Computed values

crystal, symmetry, theory, D_calc [g/cm³], mean NN distance [Å], a-axis lattice constant [Å], unit-cell parameter c [Å], average of the 3 shortest interatomic distances from the Ge site [Å]
GeC, P63/mmc, rev-vdW-DF2, 4.327, 1.867, 3.234, 7.175, 1.867